According to r2SCAN+rVV10//rev-vdW-DF2, the reaction Ru(PhEt)(chd)* → Ru(cyclo[C(CHCH3)CHCHCHCHCH])(chd)* + H* on Ru(0001) precovered with 10.1 H per nm² (1.59 nm² cell, PhEt: ethylbenzene, chd: 1,3-cyclohexadiene) (remark: the same calculation in rev-vdW-DF2 missed its lab check on clean surfaces' barriers; the search may have missed a lower arrangement of the layer) has a reaction barrier measured from the adsorbed reactant of 0.33 eV and a TS energy shift, covered minus clean surface, gas-referenced of 0.42 eV.
At the r2SCAN level, Σ3 [1-10]((22-1)/(001)) asymmetric tilt GB of fcc Ir shows a r_void,max (void center to nearest nucleus) of 2.07 Å.
According to r2SCAN, an additional H atom in a-Ti35Al15N50 (in one cell, at the most stable site, with nearby atoms Al 1.84, Ti 1.92, Ti 2.06 Å away) (remark: a learned potential made the glass) has a net Bader charge of the hydrogen atom of -0.76 e, an est. partial vol. of H of 0.9 Å³, a change in the cell's magnetic moment on adding H of -0.40 μB and a maximum host-atom displacement (N atom) of 0.07 Å.
At the r2SCAN+rVV10 level, MoF6/a-InGaZnO4, clean amorphous surface (coverage 0.86 per nm², intact) (remark: partly dissociated, with a bond stretched by over 18%; one small patch, and a learned potential made the glass; a bond of the surface opens) shows an E_def,surf of 3.95 eV, an adsorbate contribution to the deformation energy of 4.92 eV, an interaction energy between the deformed adsorbate and the deformed surface of -11.61 eV and a change in nonlocal dispersion energy on adsorption of -0.33 eV.
According to CCSD(T)//ωB97X-D3(BJ), the gas-phase dissociative ionization e⁻ + VOF → VO + F⁺ + 2 e⁻ (remark: not checked against measurements; some of this molecule's thresholds have a large triples correction) has a thermodynamic threshold energy at 0 K of 23.07 eV.
At the optB88-vdW//r2SCAN+rVV10 level, the reaction [C2H3O2]* + Ru(EtCp)2 → EtCp* + [C2H3O2]Ru(EtCp)* (Ru(EtCp)2 = bis(ethylcyclopentadienyl)ruthenium) at a full inhibitor layer of acetic acid (bound by AcOH → C2H3O2* + ½ H2; 7.4 per nm²) on clean W(110) (1.48 nm² cell) (remark: not checked against measurements; from a constrained structure, not a true saddle) shows an E_TS relative to the separated reactants of 8.73 eV and a ΔE‡ (from the adsorbed state) of 9.46 eV.
At the PBEsol on HSE06 geometries level, a fluorine atom occupying an arsenic lattice site (F_As) in GaAs (charge +1, spin 1/2, about Cs symmetry, nucleus: Ga with 4 As at 2.45 to 2.46 Å, 4.04 Å from the atom with the most spin, mean of 2 alike) (remark: this charge is never the stable one; the isotropic part lacks core polarization) shows an A_iso(⁶⁹Ga) of 80.7 MHz and a ⁶⁹Ga anisotropic hyperfine parameter b (A∥ = a + 2b) of 4.71 MHz.
According to r2SCAN, a molybdenum atom occupying an aluminum lattice site (Mo_Al) in Al3YN4 (space group No. 8) (an ordered alloy, on the 2a site with 4 N neighbours at a mean 1.95 Å) (remark: this charge state isn't settled) has a Bader charge on Mo for defect charge state q = 0 of 1.39 e and a Bader charge on Mo for defect charge state q = -1 of 1.07 e.
At the PBE0-D3(BJ)//ωB97X-D3(BJ) level, the gas-phase dissociative ionization e⁻ + AgCp → Ag + Cp⁺ + 2 e⁻ (remark: not checked against measurements) shows a thermodynamic threshold energy at 0 K of 9.67 eV.
At the r2SCAN+rVV10 level, the reaction Hf* + 4 F* + HCl(g) → HfF3Cl(g) + HF(g) at the added Hf atom (originally bonded to 6 F) on HfF4(100) plus one HfF4 unit (1.52 nm² cell) (remark: this method missed its lab check on which materials etch) shows an overall reaction energy per removed atom of 2.30 eV.
At the r2SCAN level, hexagonal ZnO (P63mc) with Br substituting for 2.78% of the O atoms (1.2×10²¹ cm⁻³) (periodic array of neutral dopants, at the undoped r2SCAN lattice, no spin-orbit coupling) (remark: not checked against measurements) shows a Fermi level relative to the conduction band minimum of 1.210 eV.
According to RPBE//rev-vdW-DF2, BHOH* dissociation to BOH* + H* at the (110) surface of molybdenum has a reaction barrier measured from the adsorbed reactant of 0.14 eV.
According to DD-r2SCAN, a vacancy–fluorine defect pair (V_Al–F_O) in theta-Al2O3 (space group No. 12) (in its lowest form at each charge) (remark: not checked against measurements) has a trap level E_t − E_v (-1/-2) of 3.12 eV, a pressure dependence of the (-1/-2) level above E_V, d(E_T − E_V)/dP of 5 meV/GPa and a linear pressure coefficient of E_CBM − ε(-1/-2) of 40 meV/GPa.
At the RPBE//r2SCAN+rVV10 level, the reaction La* + en(g) → La(en)* (en = ethylenediamine) at a top La atom (originally bonded to 9 F) on LaF3(0001) (1.33 nm² cell) (remark: not checked against measurements) shows a ligand uptake energy (negative = exothermic) of -0.48 eV.
According to r2SCAN+rVV10, a freestanding Hf0.5Zr0.5O2 membrane with (001) faces and 6 cation layers, derived from the polar oIII polymorph (Pca2_1) (polar axis c, Hf and Zr in alternate planes, with 1 × (O replaced by N on the positive face and O replaced by F on the negative face) per 26 Å² cell) (remark: not checked against measurements) has a polar displacement in the middle of the film as a fraction of the bulk value, along the bulk displacement direction of 109 %, an absolute in-plane polar displacement of the cations with respect to the anions at mid-film of 0.014 Å and a surface-normal component of the polar displacement at mid-thickness (cations vs. anions, toward the positive face) of 0.315 Å.
According to ωB97M-V/SMD//B3LYP-D4, aqueous SiH2(OH)-SiH2BH3⁻ (before any attack on the bond shown by the dash) (remark: continuum solvation is poor at so high a charge) has a Si(central)–Si(leaving) Wiberg index of 0.97, an IAO partial charge of the central Si of 0.82 e, an IAO-derived partial atomic charge on the Si being displaced of 0.30 e, a HOMO level of -8.470 eV and a LUMO energy (may be a diffuse state) of 0.913 eV.